Computed values

formula	space group	case	observed	method	remark	result
bronze-phase titania	-	-	TiO2 (anatase, I41/amd): hole mass 0.8 m_e	GFN1-xTB (tight binding)	doubtful	hole mass (harmonic mean over directions) 3.020 m_e
monoclinic Cd₅PbS₆	#8	on the lattice of Cd5HgS6	-	PBE+D3	doubtful	hole mass (harmonic mean over directions) 1.409 m_e
BiSbSeTe2	-	sheet	-	GGA-PBE	-	hole mass (harmonic mean over directions) 0.311 m_e; mean in-plane Young's modulus of the sheet 59.05 N/m
monoclinic hafnium zirconate	#7	-	-	SCAN	-	hole mass (harmonic mean over directions) 1.820 m_e
Ga4TeSe3	P3m1	-	-	GGA-PBEsol	-	hole mass (harmonic mean over directions) 0.125 m_e
rhombohedral In₂Ga₂N₃F₃	#146	-	-	GGA-PBE	doubtful	hole mass (harmonic mean over directions) 0.515 m_e
trigonal TiSiC₂	#156	-	-	GGA-PBEsol	doubtful	hole mass (harmonic mean over directions) 1.879 m_e
Mg2SnGeN4	Pc	-1% uniaxial strain along [001]	-	GGA-PBEsol	-	hole mass (harmonic mean over directions) 0.503 m_e; energy relative to the unstrained cell 0.762 meV/atom; uniaxial stress, positive in tension -1.801 GPa